{"formula": "H_O in a-InSbO (In:Sb = 5:1)", "case": "mean over sites", "xc": "DD-PBE0", "remark": "a learned potential made the glass; not checked against measurements", "reaction energy per H of filling the vacancy from H2 gas (negative if favourable) (charge 0 when empty and +1 when filled, Fermi level at the conduction band minimum) [eV]": -0.04, "reaction energy per H of filling the vacancy from H2 gas (negative if favourable) (charge +2 when empty and +1 when filled, Fermi level at the conduction band minimum) [eV]": -0.01}
{"formula": "O vacancy occupied by one H in amorphous indium–gallium–tin–zinc oxide with In:Ga:Sn:Zn = 2:1:1:2", "case": "mean over sites", "xc": "HSE06", "remark": "a learned potential made the glass; not checked against measurements", "reaction energy per H of filling the vacancy from H2 gas (negative if favourable) (charge 0 when empty and +1 when filled, Fermi level at the conduction band minimum) [eV]": -0.45, "reaction energy per H of filling the vacancy from H2 gas (negative if favourable) (charge +2 when empty and +1 when filled, Fermi level at the conduction band minimum) [eV]": -0.12}
{"formula": "H_O centre in a-In2O3 computed in 150-atom cells", "case": "mean over sites", "xc": "HSE06 (relaxed in HSE06)", "remark": "a learned potential made the glass; not checked against measurements", "reaction energy per H of filling the vacancy from H2 gas (negative if favourable) (charge 0 when empty and +1 when filled, Fermi level at the conduction band minimum) [eV]": -0.81, "reaction energy per H of filling the vacancy from H2 gas (negative if favourable) (charge +2 when empty and +1 when filled, Fermi level at the conduction band minimum) [eV]": 0.47}